Calculated properties

Within transition-state theory on rev-vdW-DF2//r²SCAN+rVV10, the reaction MoOF4 → MoOF3* + F* at a full inhibitor layer of acetic acid (bound by AcOH → C2H3O2* + ½ H2; 7.4 per nm²) on bare W(110) slab (1.48 nm² surface unit cell, gas-phase pressure of 10 Pa) (remark: not checked against measurements; an unconfirmed saddle; each molecule is taken to wait as the bound ion; its electronic state is in doubt; the adsorbed precursor is ionized, so this holds only at about one per cell; the inhibitors move aside, over an unknown barrier; the product can fall back, so it assumes a further step that takes 1 s; the top may be a constrained point on the way into the layer; with estimated vibrations) is found to have a base-10 logarithm of the per-site net rate in s⁻¹ at 250 °C, assuming no competing reactions of -13.7, a base-10 logarithm of the per-site net rate in s⁻¹ at 400 °C, assuming no competing reactions of -11.5 and a base-10 logarithm of the per-site net rate in s⁻¹ at 550 °C, assuming no competing reactions of -11.8. Within transition-state theory on ωB97M-V//r²SCAN+rVV10, the reaction N-H* + Si(nPr)(OMe)3 → N-Si(nPr)(OMe)2* + MeOH (Si(nPr)(OMe)3 = trimethoxy(propyl)silane) on a-Si3N4 with 4.3 NH2/nm² and 4.3 NH/nm² (1.16 nm² surface unit cell, gas-phase pressure of 10 Pa) (remark: r2SCAN+rVV10 missed its lab check on sticking probabilities; its edge-sharing tetrahedra may be unusually reactive; one patch of a glass that a learned potential made; the slab has a lower form) is found to have a base-10 logarithm of the per-site net rate in s⁻¹ at 150 °C, assuming no competing reactions of -10.5, a base-10 logarithm of the per-site net rate in s⁻¹ at 250 °C, assuming no competing reactions of -9.4, a base-10 logarithm of the per-site net rate in s⁻¹ at 350 °C, assuming no competing reactions of -8.6 and a base-10 logarithm of the per-site net rate in s⁻¹ at 450 °C, assuming no competing reactions of -8.0. Within transition-state theory on ωB97M-V//r²SCAN+rVV10, the reaction O-[C3H9Si]* + MoO2Cl2 → O-MoOCl2(O[C3H9Si])* at a full inhibitor layer of (dimethylamino)trimethylsilane (bound by SiMe3(NMe2) + H* → SiC3H9* + C2H7N; 0.7 per nm²) on methylated amorphous SiO2 with 2.8 Si-CH3/nm² and 1.4 OH/nm² (model of SiOCH) (1.45 nm² surface unit cell, gas-phase pressure of 10 Pa) (remark: not checked against measurements; one patch of a glass that a learned potential made; the product can fall back, so it assumes a further step that takes 1 s; the slab may have a lower form; with estimated vibrations) is found to have a base-10 logarithm of the per-site net rate in s⁻¹ at 250 °C, assuming no competing reactions of -12.5, a base-10 logarithm of the per-site net rate in s⁻¹ at 400 °C, assuming no competing reactions of -11.4 and a base-10 logarithm of the per-site net rate in s⁻¹ at 550 °C, assuming no competing reactions of -12.1. The reaction Ru(tmm)(CO)3 → Ru(tmm)(CO)2* + CO* (Ru(tmm)(CO)3 = tricarbonyl(trimethylenemethane)ruthenium) at a full inhibitor layer of 1,2,4-triazole (bound by triazole → C2H3N3*; 3.8 per nm²), less one molecule per cell, on bare Ru(0001) slab (1.57 nm² surface unit cell, gas-phase pressure of 10 Pa) was studied in transition-state theory on optB88-vdW//r²SCAN+rVV10 (remark: not checked against measurements; from a constrained structure, not a true saddle; the inhibitors move aside, over an unknown barrier; the top may be a constrained point on the way into the layer; with estimated vibrations), where its base-10 logarithm of the per-site net rate in s⁻¹ at 150 °C, assuming no competing reactions equals 4.1, its base-10 logarithm of the per-site net rate in s⁻¹ at 250 °C, assuming no competing reactions equals 1.3 and its base-10 logarithm of the per-site net rate in s⁻¹ at 350 °C, assuming no competing reactions equals -1.2. Within transition-state theory on ωB97M-V//r²SCAN+rVV10, the reaction butanal → butanal* (bound by its C and its O) on amorphous TiO2 with 4.1 OH per 100 Å² of surface (1.46 nm² surface unit cell, gas-phase pressure of 10 Pa) (remark: r2SCAN+rVV10 missed its lab check on sticking probabilities; one patch of a glass that a learned potential made; the product can fall back, so it assumes a further step that takes 1 s; with estimated vibrations) is found to have a base-10 logarithm of the per-site net rate in s⁻¹ at 150 °C, assuming no competing reactions of -7.5, a base-10 logarithm of the per-site net rate in s⁻¹ at 250 °C, assuming no competing reactions of -8.5, a base-10 logarithm of the per-site net rate in s⁻¹ at 350 °C, assuming no competing reactions of -9.4 and a base-10 logarithm of the per-site net rate in s⁻¹ at 450 °C, assuming no competing reactions of -10.1. Within transition-state theory on HSE06-D3(BJ)//r²SCAN+rVV10, the reaction RuO3(OH)* + H2 → RuHO2(OH)2* on Cu2O(100) with 5.6 bridging OH per nm² (a model of copper's native oxide), carrying the product of O-H* + RuO4 → O-RuO3(OH)* (1.43 nm² surface unit cell, gas-phase pressure of 10 Pa) (remark: not checked against measurements; a spin crossing wasn't calculated; its electronic state is in doubt; the precursor's own reaction is doubtful; the product can fall back, so it assumes a further step that takes 1 s; with estimated vibrations) is found to have a base-10 logarithm of the per-site net rate in s⁻¹ at 150 °C, assuming no competing reactions of -13.1, a base-10 logarithm of the per-site net rate in s⁻¹ at 250 °C, assuming no competing reactions of -10.1, a base-10 logarithm of the per-site net rate in s⁻¹ at 350 °C, assuming no competing reactions of -8.6 and a base-10 logarithm of the per-site net rate in s⁻¹ at 450 °C, assuming no competing reactions of -8.6. The reaction [C4H7O2]* + HfCp(NMe2)3 → NMe2* + [C4H7O2]Hf(C5H5)(NMe2)2* (HfCp(NMe2)3 = (cyclopentadienyl)tris(dimethylamido)hafnium) at a full inhibitor layer of butanoic acid (bound by nPrCOOH + OH* → C4H7O2* + H2O; 5.0 per nm²), less one molecule per cell, on amorphous HfO2 with 6.7 OH per 100 Å² of surface (1.19 nm² surface unit cell, gas-phase pressure of 10 Pa) was studied in transition-state theory on rev-vdW-DF2//r²SCAN+rVV10 (remark: not checked against measurements; from a constrained structure, not a true saddle; one patch of a glass that a learned potential made; the final products' energy is unknown; with estimated vibrations), where its base-10 logarithm of the per-site net rate in s⁻¹ at 150 °C, assuming no competing reactions equals -48.0, its base-10 logarithm of the per-site net rate in s⁻¹ at 250 °C, assuming no competing reactions equals -39.7 and its base-10 logarithm of the per-site net rate in s⁻¹ at 350 °C, assuming no competing reactions equals -34.1. The reaction RuO4 → RuO3* + O* at a full inhibitor layer of methanethiol (bound by MeSH → CH3S* + ½ H2; 6.1 per nm²), less one molecule per cell, on bare Cu(111) slab (1.48 nm² surface unit cell, gas-phase pressure of 10 Pa) was studied in transition-state theory on rev-vdW-DF2//r²SCAN+rVV10 (remark: not checked against measurements; an unconfirmed saddle; the inhibitors move aside, over an unknown barrier; the product can fall back, so it assumes a further step that takes 1 s; with estimated vibrations), where its base-10 logarithm of the per-site net rate in s⁻¹ at 150 °C, assuming no competing reactions equals -10.1, its base-10 logarithm of the per-site net rate in s⁻¹ at 250 °C, assuming no competing reactions equals -8.1 and its base-10 logarithm of the per-site net rate in s⁻¹ at 350 °C, assuming no competing reactions equals -6.6. Within transition-state theory on rev-vdW-DF2//r²SCAN+rVV10, the reaction C5H7O2* + H2 → Hacac + H* at a full inhibitor layer of acetylacetone (enol) (bound by Hacac → C5H7O2* + ½ H2; 3.4 per nm²) on clean TiN(100) (1.78 nm² surface unit cell, gas-phase pressure of 10 Pa) (remark: r2SCAN+rVV10 missed its lab check on layers' densities and losses) is found to have a base-10 logarithm of the per-site net rate in s⁻¹ at 150 °C, assuming no competing reactions of -13.9, a base-10 logarithm of the per-site net rate in s⁻¹ at 250 °C, assuming no competing reactions of -10.2, a base-10 logarithm of the per-site net rate in s⁻¹ at 350 °C, assuming no competing reactions of -8.2 and a base-10 logarithm of the per-site net rate in s⁻¹ at 450 °C, assuming no competing reactions of -6.8. Within transition-state theory on r²SCAN+rVV10, the reaction CH3O3S* + H2 → MeSO3H + H* at a full inhibitor layer of methanesulfonic acid (bound by MeSO3H + OH* → CH3SO3* + H2O; 3.6 per nm²) on amorphous Al2O3 with 7.2 OH per 100 Å² of surface (1.11 nm² surface unit cell, gas-phase pressure of 10 Pa) (remark: this method missed its lab check on layers' densities and losses; a lower path may exist; one patch of a glass that a learned potential made; the loss may only thin the layer; the reference surface relaxed to a lower form; the slab has a lower form) is found to have a base-10 logarithm of the per-site net rate in s⁻¹ at 150 °C, assuming no competing reactions of -24.9, a base-10 logarithm of the per-site net rate in s⁻¹ at 250 °C, assuming no competing reactions of -18.7, a base-10 logarithm of the per-site net rate in s⁻¹ at 350 °C, assuming no competing reactions of -14.7 and a base-10 logarithm of the per-site net rate in s⁻¹ at 450 °C, assuming no competing reactions of -12.1. Within transition-state theory on r²SCAN+rVV10, the reaction Hf(NMe2)4 → C8H23HfN4* + H* (by C-H scission; Hf(NMe2)4 = tetrakis(dimethylamido)hafnium) at a full inhibitor layer of ethanol (bound by EtOH → C2H5O* + ½ H2; 5.9 per nm²), less one molecule per cell, on bare Mo(110) slab (1.54 nm² surface unit cell, gas-phase pressure of 10 Pa) (remark: not checked against measurements; assumes that the H is carried off; the reference layer relaxed to a lower form; with estimated vibrations) is found to have a base-10 logarithm of the per-site net rate in s⁻¹ at 150 °C, assuming no competing reactions of -10.0, a base-10 logarithm of the per-site net rate in s⁻¹ at 250 °C, assuming no competing reactions of -9.3 and a base-10 logarithm of the per-site net rate in s⁻¹ at 350 °C, assuming no competing reactions of -8.8. The reaction C4H9S* + H2 → BuSH + H* at a full inhibitor layer of butanethiol (bound by BuSH + OH* → C4H9S* + H2O; 3.1 per nm²) on amorphous Ta2O5 with 4.7 OH per 100 Å² of surface (1.27 nm² surface unit cell, gas-phase pressure of 10 Pa) was studied in transition-state theory on optB88-vdW//r²SCAN+rVV10 (remark: r2SCAN+rVV10 missed its lab check on layers' densities and losses; one patch of a glass that a learned potential made; the slab has a lower form), where its base-10 logarithm of the per-site net rate in s⁻¹ at 150 °C, assuming no competing reactions equals -12.6, its base-10 logarithm of the per-site net rate in s⁻¹ at 250 °C, assuming no competing reactions equals -9.4, its base-10 logarithm of the per-site net rate in s⁻¹ at 350 °C, assuming no competing reactions equals -7.4 and its base-10 logarithm of the per-site net rate in s⁻¹ at 450 °C, assuming no competing reactions equals -6.0. Within transition-state theory on HSE06-D3(BJ)//r²SCAN+rVV10, the reaction MoCp2H2 → MoH(C5H5)2* + H* (MoCp2H2 = bis(cyclopentadienyl)dihydridomolybdenum) on amorphous MoO3 surface bearing 4.1 OH groups per square nanometer, a model of the native oxide on Mo metal (1.46 nm² surface unit cell, gas-phase pressure of 10 Pa) (remark: r2SCAN+rVV10 missed its lab check on sticking probabilities; one patch of a glass that a learned potential made; the path was followed in a higher electronic state; the product can fall back, so it assumes a further step that takes 1 s; with estimated vibrations) is found to have a base-10 logarithm of the per-site net rate in s⁻¹ at 150 °C, assuming no competing reactions of -15.4, a base-10 logarithm of the per-site net rate in s⁻¹ at 250 °C, assuming no competing reactions of -12.4, a base-10 logarithm of the per-site net rate in s⁻¹ at 350 °C, assuming no competing reactions of -10.3 and a base-10 logarithm of the per-site net rate in s⁻¹ at 450 °C, assuming no competing reactions of -8.8. Within transition-state theory on optB88-vdW//r²SCAN+rVV10, the reaction Si-H* + MoO2Cl2 → Si-Cl* + MoHO2Cl on Si(110) surface with each topmost Si atom capped by one hydrogen atom (1.25 nm² surface unit cell, gas-phase pressure of 10 Pa) (remark: r2SCAN+rVV10 missed its lab check on sticking probabilities; with estimated vibrations) is found to have a base-10 logarithm of the per-site net rate in s⁻¹ at 150 °C, assuming no competing reactions of -11.8, a base-10 logarithm of the per-site net rate in s⁻¹ at 250 °C, assuming no competing reactions of -9.6, a base-10 logarithm of the per-site net rate in s⁻¹ at 350 °C, assuming no competing reactions of -8.1 and a base-10 logarithm of the per-site net rate in s⁻¹ at 450 °C, assuming no competing reactions of -7.0.